DFT (r2SCAN) run on SrLa2MgCo intermetallic [P4/mmm, no. 123] finished: field gradient Vzz (Co) = -10.0 ×10²¹ V/m², field gradient's asymmetry (Co) = 0.00, quadrupole coupling size (Co) = 102 MHz, highest NQR line (Co) = 21.8 MHz
r²SCAN+U run on AgCdFeF6 [P42nm] finished: field gradient Vzz (Ag) = -3.09 ×10²¹ V/m², field gradient's asymmetry (Ag) = 0.75, field gradient Vzz (Cd) = 3.09 ×10²¹ V/m², field gradient's asymmetry (Cd) = 0.19, field gradient Vzz (Fe) = 1.52 ×10²¹ V/m², field gradient's asymmetry (Fe) = 0.17
DFT (r2SCAN) run on zirconium nickel phosphide (Zr2NiP) [Amm2, no. 38] finished: field gradient Vzz (Ni) = 2.92 ×10²¹ V/m², field gradient's asymmetry (Ni) = 0.75, quadrupole coupling size (Ni) = 11.4 MHz, highest NQR line (Ni) = 6.23 MHz, field gradient Vzz (P) = -1.20 ×10²¹ V/m², field gradient's asymmetry (P) = 0.94
r²SCAN+rVV10 run on cerium silver bromide (Ce2AgBr8) [C2/m, no. 12] finished: field gradient Vzz (Ag) = 2.97 ×10²¹ V/m², field gradient's asymmetry (Ag) = 0.98